Calculated properties

| formula | space group | functional | energy of formation [eV/atom] |
|---|---|---|---|
| Al2PAs | P3m1 | PET-OMat-S (machine-learned potential) | -0.5 |